Computed values

Calculations on Be7Cu2Te8 [Imm2, #44] with DFT-r2SCAN yield a magnetic moment per atom of 0.00 μB per atom.
Calculations on NbBeC [P-6m2] with DFT-r2SCAN yield a magnetic moment per atom of 0.00 μB per atom.